First-principles data

1. La<sub>4</sub>Zn<sub>3</sub>Al (R-3m): r2SCAN lanthanum 5d density of states at the Fermi energy per eV per lanthanum atom 1.47, lanthanum 4f density of states at the Fermi energy per eV per lanthanum atom 0.15, zinc 3d density of states at the Fermi energy per eV per zinc atom 0.019, aluminum 3p density of states at the Fermi energy per eV per aluminum atom 0.64
2. Sr2AuSn6 (Amm2): r2SCAN strontium 4d density of states at the Fermi energy per eV per strontium atom 0.36, gold 5d density of states at the Fermi energy per eV per gold atom 0.068, tin 5s density of states at the Fermi energy per eV per tin atom 0.038, tin 5p density of states at the Fermi energy per eV per tin atom 0.34
3. Ba2Ag5Ga4 (C2/m): r2SCAN barium 5d density of states at the Fermi energy per eV per barium atom 0.70, silver 4d density of states at the Fermi energy per eV per silver atom 0.053, gallium 4s density of states at the Fermi energy per eV per gallium atom 0.059, gallium 4p density of states at the Fermi energy per eV per gallium atom 0.48
4. Ti<sub>2</sub>Te (I4/mmm): r2SCAN titanium 3d density of states at the Fermi energy per eV per titanium atom 0.88, tellurium 5s density of states at the Fermi energy per eV per tellurium atom 0.011, tellurium 5p density of states at the Fermi energy per eV per tellurium atom 0.057
5. SrHfAs<sub>2</sub> (R-3m): r2SCAN strontium 4d density of states at the Fermi energy per eV per strontium atom 0.081, hafnium 5d density of states at the Fermi energy per eV per hafnium atom 0.14, arsenic 4s density of states at the Fermi energy per eV per arsenic atom 0.001, arsenic 4p density of states at the Fermi energy per eV per arsenic atom 0.080
6. NaYB12 (Fm-3m): r2SCAN yttrium 4d density of states at the Fermi energy per eV per yttrium atom 0.13, boron 2p density of states at the Fermi energy per eV per boron atom 0.037
7. sillenite Bi<sub>12</sub>GaO<sub>20</sub>: r2SCAN bismuth 6s density of states at the Fermi energy per eV per bismuth atom 0.16, bismuth 6p density of states at the Fermi energy per eV per bismuth atom 0.062, gallium 4s density of states at the Fermi energy per eV per gallium atom 0.00, gallium 4p density of states at the Fermi energy per eV per gallium atom 0.021, oxygen 2p density of states at the Fermi energy per eV per oxygen atom 0.48
8. ZrTaB<sub>3</sub> (Cmcm): r2SCAN zirconium 4d density of states at the Fermi energy per eV per zirconium atom 0.21, tantalum 5d density of states at the Fermi energy per eV per tantalum atom 0.34, boron 2p density of states at the Fermi energy per eV per boron atom 0.047
9. Y<sub>2</sub>Pd<sub>2</sub>Cu<sub>15</sub> (R-3m): r2SCAN yttrium 4d density of states at the Fermi energy per eV per yttrium atom 0.62, palladium 4d density of states at the Fermi energy per eV per palladium atom 0.19, copper 3d density of states at the Fermi energy per eV per copper atom 0.10
10. Sc<sub>3</sub>AuC (P-6): r2SCAN scandium 3d density of states at the Fermi energy per eV per scandium atom 1.12, gold 5d density of states at the Fermi energy per eV per gold atom 0.069, carbon 2p density of states at the Fermi energy per eV per carbon atom 0.14
11. Nb<sub>2</sub>MoB<sub>2</sub> (P4/mbm): r2SCAN niobium 4d density of states at the Fermi energy per eV per niobium atom 0.28, molybdenum 4d density of states at the Fermi energy per eV per molybdenum atom 0.52, boron 2p density of states at the Fermi energy per eV per boron atom 0.082
12. Nb<sub>6</sub>VSn (Cmmm): r2SCAN niobium 4d density of states at the Fermi energy per eV per niobium atom 0.75, vanadium 3d density of states at the Fermi energy per eV per vanadium atom 1.17, tin 5s density of states at the Fermi energy per eV per tin atom 0.042, tin 5p density of states at the Fermi energy per eV per tin atom 0.19
13. K<sub>2</sub>AgPbBr<sub>6</sub> (P2<sub>1</sub>/c): r2SCAN+rVV10 silver 4d density of states at the Fermi energy per eV per silver atom 0.32, lead 6s density of states at the Fermi energy per eV per lead atom 0.32, lead 6p density of states at the Fermi energy per eV per lead atom 0.037, bromine 4p density of states at the Fermi energy per eV per bromine atom 0.25
14. Ru4Ir5 (I4/mmm): r2SCAN ruthenium 4d density of states at the Fermi energy per eV per ruthenium atom 0.91, iridium 5d density of states at the Fermi energy per eV per iridium atom 0.75
15. Th<sub>7</sub>Rh<sub>3</sub> (P6<sub>3</sub>mc): r2SCAN thorium 6d density of states at the Fermi energy per eV per thorium atom 0.90, thorium 5f density of states at the Fermi energy per eV per thorium atom 0.30, rhodium 4d density of states at the Fermi energy per eV per rhodium atom 0.26
16. Y<sub>5</sub>Zn<sub>4</sub>Al (P4/mmm): r2SCAN yttrium 4d density of states at the Fermi energy per eV per yttrium atom 1.20, zinc 3d density of states at the Fermi energy per eV per zinc atom 0.022, aluminum 3p density of states at the Fermi energy per eV per aluminum atom 0.24
17. V7Ga3 (C2/m): r2SCAN vanadium 3d density of states at the Fermi energy per eV per vanadium atom 0.67, gallium 4s density of states at the Fermi energy per eV per gallium atom 0.013, gallium 4p density of states at the Fermi energy per eV per gallium atom 0.15
18. Ta<sub>2</sub>AgAl<sub>3</sub> (P6<sub>3</sub>/mmc): r2SCAN tantalum 5d density of states at the Fermi energy per eV per tantalum atom 0.40, silver 4d density of states at the Fermi energy per eV per silver atom 0.032, aluminum 3p density of states at the Fermi energy per eV per aluminum atom 0.065
19. VPt<sub>6</sub>Sn (P4/mmm): r2SCAN vanadium 3d density of states at the Fermi energy per eV per vanadium atom 0.80, platinum 5d density of states at the Fermi energy per eV per platinum atom 0.49, tin 5s density of states at the Fermi energy per eV per tin atom 0.014, tin 5p density of states at the Fermi energy per eV per tin atom 0.14
20. YMg<sub>2</sub>Pt<sub>9</sub> (P4/mmm): r2SCAN yttrium 4d density of states at the Fermi energy per eV per yttrium atom 0.37, platinum 5d density of states at the Fermi energy per eV per platinum atom 0.82
21. Ca2MgAl (P4/mmm): r2SCAN calcium 3d density of states at the Fermi energy per eV per calcium atom 0.53, aluminum 3p density of states at the Fermi energy per eV per aluminum atom 0.56
22. ScMg<sub>2</sub>Rh (P4mm): r2SCAN scandium 3d density of states at the Fermi energy per eV per scandium atom 0.66, rhodium 4d density of states at the Fermi energy per eV per rhodium atom 0.36
23. K<sub>3</sub>CeSn<sub>2</sub>Se<sub>6</sub> (C2/m): r2SCAN+rVV10 cerium 5d density of states at the Fermi energy per eV per cerium atom 0.26, cerium 4f density of states at the Fermi energy per eV per cerium atom 1.83, tin 5s density of states at the Fermi energy per eV per tin atom 0.76, tin 5p density of states at the Fermi energy per eV per tin atom 0.017, selenium 4p density of states at the Fermi energy per eV per selenium atom 0.47
24. EuCd<sub>2</sub>As<sub>2</sub> (P-3m1): r2SCAN+rVV10 europium 5d density of states at the Fermi energy per eV per europium atom 0.007, europium 4f density of states at the Fermi energy per eV per europium atom 0.13, cadmium 4d density of states at the Fermi energy per eV per cadmium atom 0.001, arsenic 4s density of states at the Fermi energy per eV per arsenic atom 0.003, arsenic 4p density of states at the Fermi energy per eV per arsenic atom 0.017